We ran r2SCAN+U on Fe2CrVO6 [R3] and found that its density is 5.13 g/cm³ and its energy above competing phases is 17 meV/atom.
When MnFeB [Fddd] is calculated with r2SCAN, the density is 7.09 g/cm³, the cohesive energy is 4.91 eV/atom and the states at Fermi level is 0.631 per eV per atom.
We ran r2SCAN+rVV10 on InSnBSe5 [P3] and found that its density is 5.56 g/cm³, its energy above competing phases is 44 meV/atom and its cohesive energy is 3.63 eV/atom.
We ran r2SCAN on TiVN2 [P4/nmm] and found that its density is 5.69 g/cm³, its cohesive energy is 6.33 eV/atom and its states at Fermi level is 0.444 per eV per atom.
We ran r2SCAN on K4MgTi3S8 [R-3m] and found that its density is 2.83 g/cm³, its energy above competing phases is 47 meV/atom, its cohesive energy is 4.25 eV/atom and its states at Fermi level is 0.25 per eV per atom.
We ran r2SCAN on Hf2SiN4 [Fd-3m] and found that its density is 9.08 g/cm³, its energy above competing phases is 257 meV/atom, its cohesive energy is 6.64 eV/atom and its states at Fermi level is 0.11 per eV per atom.
We ran r2SCAN on YMnGeO5 [C2/c] and found that its density is 5.15 g/cm³, its energy above competing phases is 40 meV/atom and its cohesive energy is 5.76 eV/atom.
When Y2TaTe5 [P-1] is calculated with r2SCAN+rVV10, the density is 6.44 g/cm³, the energy above competing phases is 45 meV/atom, the cohesive energy is 4.86 eV/atom and the states at Fermi level is 0.20 per eV per atom.
When Pd2Ir2S5 [P1] is calculated with r2SCAN+rVV10, the density is 8.29 g/cm³, the energy above competing phases is 96 meV/atom, the cohesive energy is 4.79 eV/atom and the states at Fermi level is 0.18 per eV per atom.
We ran r2SCAN+U on Cu2FeF6 [P21/c] and found that its density is 4.68 g/cm³ and its energy above competing phases is 16 meV/atom.
When TmCrGe [P-6m2] is calculated with r2SCAN, the density is 8.09 g/cm³, the energy above competing phases is 145 meV/atom and the states at Fermi level is 0.31 per eV per atom.
When FeCo2Pd2Pt [Cmmm] is calculated with r2SCAN, the density is 11.93 g/cm³, the energy above competing phases is 64 meV/atom, the cohesive energy is 4.77 eV/atom and the states at Fermi level is 0.62 per eV per atom.
We ran r2SCAN+rVV10 on Bi2SnS5 [P21/m] and found that its density is 5.37 g/cm³, its energy above competing phases is 45 meV/atom and its cohesive energy is 3.43 eV/atom.
We ran r2SCAN+rVV10 on CuInGe2P4 [Pc] and found that its density is 4.56 g/cm³, its energy above competing phases is 10 meV/atom and its cohesive energy is 3.82 eV/atom.
When La2Fe3RhGe4 [P-4m2] is calculated with r2SCAN, the density is 7.53 g/cm³, the energy above competing phases is 57 meV/atom, the cohesive energy is 4.84 eV/atom and the states at Fermi level is 0.43 per eV per atom.
When AgFe2F8 [Pmna] is calculated with r2SCAN+U, the density is 4.37 g/cm³ and the energy above competing phases is 65 meV/atom.
When Zn3SnSe5 [C2221] is calculated with r2SCAN+rVV10, the density is 5.31 g/cm³, the energy above competing phases is 24 meV/atom and the cohesive energy is 3.12 eV/atom.
When TaNb2Se5 [C2221] is calculated with r2SCAN+rVV10, the density is 7.46 g/cm³, the energy above competing phases is 1 meV/atom, the cohesive energy is 5.43 eV/atom and the states at Fermi level is 0.45 per eV per atom.
We ran r2SCAN+rVV10 on LiAl2SbO6 [Pmn21] (NM calculation) and found that its density is 4.82 g/cm³ and its cohesive energy is 5.49 eV/atom.
We ran r2SCAN on Ba2O(O2) [I41/amd] and found that its density is 5.80 g/cm³, its energy above competing phases is 5 meV/atom and its cohesive energy is 4.87 eV/atom.
When FeTiB2O6 [P1] is calculated with r2SCAN+U, the density is 3.51 g/cm³ and the energy above competing phases is 62 meV/atom.
We ran r2SCAN on WRh [Pmma] and found that its density is 16.29 g/cm³, its energy above competing phases is 55 meV/atom, its cohesive energy is 6.85 eV/atom and its states at Fermi level is 0.69 per eV per atom.
We ran r2SCAN on Mn6Cu3Ga [P4mm] and found that its density is 7.23 g/cm³, its energy above competing phases is 39 meV/atom, its cohesive energy is 3.50 eV/atom and its states at Fermi level is 0.25 per eV per atom.
When K3LaBi2Se6 [C2/m] is calculated with r2SCAN+rVV10, the density is 5.19 g/cm³, the energy above competing phases is 0 meV/atom and the cohesive energy is 3.68 eV/atom.